Simulation summary

r2SCAN+rVV10 predicts that the V_As[0] defect (site 3 of 3) in InAl4P2As3 (space group Cm, No. 8) (30-atom cell, from the pure elements) (remark: doubtful: it includes the strain energy of another functional's geometry) has an E_f of 4.78 eV.